Simulation summary

| compound | measured | theory | calculated smallest direct gap [eV] |
|---|---|---|---|
| cubic zinc sulfide | band gap 3.54 eV (sphalerite, 298 K) | HSE06@PBE | 3.395 |